Simulation summary

| compound | space group | system | method | remark | energy relative to the Cmcm ordering [meV/atom] |
|---|---|---|---|---|---|
| BaCaZnSe3 | P1 | P1 order with 61% unlike pairs | HSE06 | doubtful: it includes the strain energy of another functional's geometry | 39.37 |
| Ba$_{3}$ScAlO$_{6}$ | Cmmm | - | HSE06 | - | 2.639 |
| AgNCO | Pm | - | RPA@r2SCAN | - | 58.49 |
| LaCu2AsP | Fmm2 | - | AM05 | doubtful: it includes the strain energy of another functional's geometry | -0.696 |
| Ta$_{2}$NbC$_{3}$ | Cmmm | - | SCAN | doubtful: it includes the strain energy of another functional's geometry | 0.921 |
| Y$_{2}$Zr$_{2}$BiSb | I4mm | - | SevenNet-0 (machine-learned potential) | - | -1.886 |
| BaSrIrO4 | Cmmm | - | WC | doubtful: it includes the strain energy of another functional's geometry | -6.170 |